compound	space group	functional	formation energy from the elements [eV per atom]
Zn7Se5Te2	R3m	r2SCAN meta-GGA	-0.74